Formula & Case & Functional & Remark & Newly formed H-Al bond length in the product [angstrom] \\
\hline
a-Al2O3 slab with 7.2 surface OH per nm² & reaction C3H9OSi* + H2 → C3H10OSi + H* at a full inhibitor layer of hexamethyldisilazane (bound by SiMe3(NHSiMe3) + H* → SiC3H9* + SiC3H11N; 2.7 per nm²), 1.11 nm² periodic slab model & r2SCAN+rVV10 & one patch of a glass that a learned potential made; the slab has a lower form & 1.69 \\